First-principles data

The (100) surface of AuRhFe₂ [I4/mmm] (5.7 Å film) was studied in DFT-PBEsol, where its surface formation energy equals 2.24 J/m^2.
The (001) surface of Ga₂PtZr [Pnma] (4.9 Å film) was studied in r2SCAN+SOC (remark: doubtful: it includes the strain energy of another functional's geometry), where its surface formation energy equals 1.65 J/m^2.
The (010) surface of Y₆CSe₅ [C2/m] (11.9 Å film) was studied in r2SCAN+SOC (remark: doubtful: it includes the strain energy of another functional's geometry), where its surface formation energy equals 0.88 J/m^2.
Within EAM (force field), the (100) surface of AlAu₈Pd₂ [C2/m] (6.9 Å film) is found to have a surface formation energy of 1.36 J/m^2.
Within HISS, the (001) surface of LiAlSi2O6 [C2/c] (7.4 Å film) (remark: doubtful: it includes the strain energy of another functional's geometry) is found to have a surface formation energy of 1.65 J/m^2.
Within DFT-PBEsol, the (001) surface of CrW₂ [Cmcm] (4.3 Å film) is found to have a surface formation energy of 3.32 J/m^2.
Within DFT (r2SCAN), the (101̄0) surface of W₆Ta [R3̄] (3.4 Å film) is found to have a surface formation energy of 3.61 J/m^2.
Within MS-B86bl, the (100) surface of Ag₅MgSr [I4̄m2] (10.8 Å film) (remark: doubtful: it includes the strain energy of another functional's geometry) is found to have a surface formation energy of 0.81 J/m^2.
The (110) surface of YScInAl [F-43m] (12.5 Å film) was studied in rev-vdW-DF2 (remark: doubtful: it includes the strain energy of another functional's geometry), where its surface formation energy equals 1.18 J/m^2.
The (110) surface of Ru₃Sc₄Si [P4/mmm] (6.9 Å film) was studied in DFT (r2SCAN), where its surface formation energy equals 1.93 J/m^2.
The (110) surface of CoMoTa₂ [P4/mmm] (8.9 Å film) was studied in SG4 (remark: doubtful: it includes the strain energy of another functional's geometry), where its surface formation energy equals 2.76 J/m^2.
Within hybrid DFT (HSE06), the (100) surface of Sc₂S₃ [Fddd] (3.7 Å film) is found to have a surface formation energy of 0.81 J/m^2.
Within DFT (r2SCAN), the (010) surface of HgSbTeI [Cm] (8.5 Å film) is found to have a surface formation energy of 0.25 J/m^2.
Within hybrid DFT (HSE06), the (100) surface of Ga₂Co₂Y [I4/mmm] (8.0 Å film) (remark: doubtful: it includes the strain energy of another functional's geometry) is found to have a surface formation energy of 2.00 J/m^2.
The (001) surface of B19 PtV (4.7 Å film) was studied in r2SCAN+SOC (remark: doubtful: it includes the strain energy of another functional's geometry), where its surface formation energy equals 2.08 J/m^2.
The (101̄1) surface of Zn₂Cu₂PdTi₂ [R3̄m] (3.6 Å film) was studied in DFT (r2SCAN) (remark: doubtful), where its surface formation energy equals 1.78 J/m^2.
Within hybrid DFT (HSE06), the (100) surface of Al₂ZrSi [I4/mmm] (5.7 Å film) (remark: doubtful: it includes the strain energy of another functional's geometry) is found to have a surface formation energy of 1.76 J/m^2.
Within MACE-MPA-0+D3(BJ) (machine-learned potential), the (110) surface of BaSrSi [F-43m] (10.9 Å film) is found to have a surface formation energy of 0.61 J/m^2.
Within PET-MAD-S 1.6 (machine-learned potential), the (001) surface of Pd₆Ca₂Sb [C2/m] (12.1 Å film) is found to have a surface formation energy of 1.09 J/m^2.
The (100) surface of Zn5S2Te3 [I-4m2] (4.1 Å film) was studied in PET-OMat-S (machine-learned potential), where its surface formation energy equals 0.20 J/m^2.
Within BEEF-vdW, the (001) surface of SnNbHf [I4/mmm] (7.6 Å film) (remark: doubtful: it includes the strain energy of another functional's geometry) is found to have a surface formation energy of 1.14 J/m^2.
The (010) surface of CaCs₂ClI₃ [Immm] (9.1 Å film) was studied in vdW-DF-C09 (remark: doubtful: it includes the strain energy of another functional's geometry), where its surface formation energy equals 0.27 J/m^2.
Within vdW-DF-cx, the (001) surface of CuNi [C2/m] (12.7 Å film) (remark: doubtful: it includes the strain energy of another functional's geometry) is found to have a surface formation energy of 2.56 J/m^2.
The (110) surface of Al₂CO [I4̄2d] (9.4 Å film) was studied in DFT (LDA) (remark: doubtful: it includes the strain energy of another functional's geometry), where its surface formation energy equals 2.25 J/m^2.
Within hybrid DFT (HSE06), the (110) surface of ZnPt₅Rh₄ [P4/mmm] (7.7 Å film) (remark: doubtful: it includes the strain energy of another functional's geometry) is found to have a surface formation energy of 2.23 J/m^2.
The (110) surface of Sn₄Au [I4₁/a] (8.8 Å film) was studied in DFT-PBEsol, where its surface formation energy equals 0.48 J/m^2.
The (100) surface of FeBaP [P4/nmm] (5.7 Å film) was studied in DFT-PBEsol, where its surface formation energy equals 1.10 J/m^2.
The (11-20) surface of Cs3Cl2Br [P-3m1] (12.4 Å film) was studied in DFT-PBEsol, where its surface formation energy equals 0.19 J/m^2.
The (100) surface of TaCaNO₂ [I4/mcm] (8.1 Å film) was studied in DFT-PBEsol, where its surface formation energy equals 1.31 J/m^2.
Within DFT-PBEsol, the (110) surface of CoIr₂Ru [P4/mmm] (3.8 Å film) is found to have a surface formation energy of 3.31 J/m^2.
The (101) surface of GaRuSr [P4/nmm] (7.5 Å film) was studied in MACE-MPA-0 (machine-learned potential), where its surface formation energy equals 0.89 J/m^2.
The (112̄0) surface of Ga₂Cu₂ScCa [P3̄m1] (8.6 Å film) was studied in r2SCAN+D3(BJ)-ATM, where its surface formation energy equals 1.67 J/m^2.